Simulation summary

compound & case & theory & remark & Ga 2p3/2 binding energy (referenced to the vacuum level of the adsorbate-free surface, calibrated to one measured line) [eV] \\
\hline
bare GaN(10-10) surface & surface Ga atom (bonded to 3 N, and to F of the adsorbate; 0.1 Å below the adsorbate-free surface's top heavy atom; one of 2 alike) beside the adsorbed product of the step WF6 → WF5* + F*, coverage 1.01 per nm² & HSE06 ΔSCF on r2SCAN+rVV10 geometries & its lab check passed, but had no case like this; its calibration, in a metal, may not carry over; the product may have lower forms & 1122.08 \\